We ran r²SCAN+rVV10 on an F atom (in HF, which has no bond to the surface; bonded to H; accepting 2 H bonds from O, donating an H bond to O) of reacted F2 (split into F (on O) and HF (with H from the slab, with no bond to the surface)) on (0001)-oriented α-Al₂O₃ with its surface hydroxylated to 15.3 bridging OH per nm² (coverage = 0.73/nm2) (remark: other products may be lower) and found that its F–H bond length is 1.01 Å, its shortest d(H···A) of the accepted O–H···A hydrogen bonds is 1.95 Å, its H···acceptor distance of the hydrogen bond donated to O is 1.40 Å and its height h above the top non-H atom of the adsorbate-free slab is 2.1 Å.